## zinc-blende TaC (110), 17.0 Å film
LDA results
vacuum work function: 4.39 eV
measured: TaC (Fm-3m): work function 3.8 eV

## chalcopyrite-type ZnSnSb2 (110), 6.6 Å film
PBE results
vacuum work function: 4.66 eV